* GaInSe2, sheet, uniaxially strained in-plane by +0.8%, normal to a shortest lattice vector: HSE06+D3(BJ) (remark: doubtful) electron affinity 4.15 eV
* Cr2I2ClBr3, sheet, ε_biax = +1% in plane: DFT (PBE) (remark: doubtful) electron affinity 4.95 eV
* Pb2SSe, sheet: r2SCAN meta-GGA (remark: doubtful) electron affinity 2.68 eV
* Hf2S3Se, sheet, uniaxially strained in-plane by +3%, normal to a shortest lattice vector: DFT (PBE) electron affinity 5.02 eV
* Al4TeSe2S, sheet, +2% uniaxial strain in its plane, at right angles to a shortest lattice vector: PBEsol+D3 (remark: doubtful) electron affinity 3.91 eV
* In3ScBi2Sb2Te12, sheet: HSEsol (remark: doubtful) electron affinity 5.08 eV
* InGaS3, sheet, on the lattice of InGaSe3: DFT (PBE) (remark: doubtful) electron affinity 6.40 eV
* Ga5In3Se8, sheet, ε_biax = +1% in plane: DFT-LDA electron affinity 4.36 eV
* NiRuCl6, sheet, ε_biax = -1% in plane: DFT-LDA electron affinity 5.80 eV
* InSe, sheet, +4.8% biaxial strain in its plane: vdW-DF-C09 electron affinity 4.90 eV
* BiSb5Te9, sheet, +1% uniaxial strain in its plane, at right angles to a shortest lattice vector: revPBE electron affinity 4.34 eV
* PbSnI6, sheet, +2.4% biaxial strain in its plane: DFT-LDA electron affinity 5.51 eV
* Bi3SbTe6, sheet, uniaxial Δa/a0 = +2.4%, with a the shortest lattice vector: DFT (PBE) electron affinity 4.61 eV
* CdZnBr4, sheet: PBE+U electron affinity 3.52 eV
* Sn3HfS7Se, sheet: HSE03 electron affinity 5.77 eV
* Ge2S3Se, sheet, on the lattice of Sn2S3Se: DFT (PBEsol) (remark: doubtful) electron affinity 5.96 eV